Simulation summary

DFT (r2SCAN) gives C1 Ge1 Si2 (space group R3m) a density of states N(E) averaged over approximately E$_{F}$ ± 0.4 eV of 0.081 states/eV per atom.
DFT-PBEsol gives Co$_{Be}^{0}$ in Be1 Co2 Si1 (space group Fm$\bar{3}$m) (32-atom cell) a density of states N(E) averaged over approximately E$_{F}$ ± 0.4 eV of 0.606 states/eV per atom, a spin polarisation in the vicinity of the Fermi level of -12.31 %, a M$_{tot}$ per cell of 1.639 μB and a max. atomic spin moment m$_{s}$ of 0.859 μB.
DFT-PBEsol predicts that Al$_{Co}$ in Co1 Ge2 Ni1 Si2 (space group R3m) (1 in 4) has a density of states N(E) averaged over approximately E$_{F}$ ± 0.4 eV of 0.344 states/eV per atom.
DFT (LDA) gives NiAs-type palladium antimonide a density of states N(E) averaged over approximately E$_{F}$ ± 0.4 eV of 0.435 states/eV per atom.
PBE+D3(BJ) gives Cd1 O2 Zn1 (space group P4/mmm) (remark: doubtful) a density of states N(E) averaged over approximately E$_{F}$ ± 0.4 eV of 0.044 states/eV per atom.
DFT (LDA) gives Sb$_{Ge}$ (site 2 of 6) in Ge6 Pb1 Si5 (space group P3m1) (1 in 18) (remark: doubtful) a density of states N(E) averaged over approximately E$_{F}$ ± 0.4 eV of 0.208 states/eV per atom.
DFT-PBEsol predicts that 9R Li (space group R-3m) has a density of states N(E) averaged over approximately E$_{F}$ ± 0.4 eV of 0.451 states/eV per atom.
DFT (LDA) gives a neutral C vacancy in VBC (space group P-6m2) (36-atom cell) a density of states N(E) averaged over approximately E$_{F}$ ± 0.4 eV of 0.595 states/eV per atom.
DFT-PBE gives Zr4Ti2NbMoSi8 (space group Cm) a density of states N(E) averaged over approximately E$_{F}$ ± 0.4 eV of 0.487 states/eV per atom and an alloy formation enthalpy from the Pm parent compounds Zr$_{2}$TiMoSi$_{4}$ and Zr$_{2}$TiNbSi$_{4}$ of 0.843 meV per atom.
WC gives ThPt2 (space group Fd-3m) a density of states N(E) averaged over approximately E$_{F}$ ± 0.4 eV of 0.760 states/eV per atom.
r²SCAN+D3(BJ)-ATM gives Al$_{Cu}^{0}$ (next to 8 Cu) in D03 Cu$_{3}$Al (32-atom cell) a density of states N(E) averaged over approximately E$_{F}$ ± 0.4 eV of 0.259 states/eV per atom.
LAK gives PbSi4Ge5 (space group Cm) a density of states N(E) averaged over approximately E$_{F}$ ± 0.4 eV of 0.106 states/eV per atom.
DFT (LDA) gives Ni$_{Se}^{0}$ in K1 Ni2 Se2 (space group I4/mmm) (25-atom cell) (remark: doubtful: the average over energy may be far from the value at the Fermi level itself, and can even change the other way) a density of states N(E) averaged over approximately E$_{F}$ ± 0.4 eV of 1.067 states/eV per atom.
DFT (r2SCAN) predicts that Ge substituting for In in InSn (space group Pm-3m) (1 in 16) (remark: doubtful) has a density of states N(E) averaged over approximately E$_{F}$ ± 0.4 eV of 0.441 states/eV per atom.
WC predicts that Mo1 Ni4 V1 (space group C2/m) has a density of states N(E) averaged over approximately E$_{F}$ ± 0.4 eV of 0.809 states/eV per atom.
WC gives Zr$_{Ta}$ in C1 N2 Nb1 Ta2 (space group Amm2) (25% Zr) a density of states N(E) averaged over approximately E$_{F}$ ± 0.4 eV of 0.336 states/eV per atom.